First-principles data

## Rh(CH$_{3}$C(O)CHC(CH$_{2}$)O)(CO)$_{2}$* → Rh(CO)$_{2}$* + CH$_{3}$C(O)CHC(CH$_{2}$)O* on Rh(100)
rev-vdW-DF2 results
stretched Rh-O bond length in the TS geometry (bond breaking): 2.69 Å
ν‡ (magnitude of the imaginary frequency, fixed slab): 25 1/cm
q$_{Bader}$(ads) at the TS: -1.03 e
ZPE difference between transition state and initial state: -0.03 eV